First-principles data

With r2SCAN+rVV10, we obtain for ScTeCl in P42/mmc (remark: without LO-TO splitting) a highest zone-center phonon of 310 cm⁻¹.